With LDA, we obtain for BPO4 [P1] (remark: doubtful: it includes the strain energy of another functional's geometry) an E − E(P3121 ordering) of 104.3 meV per atom.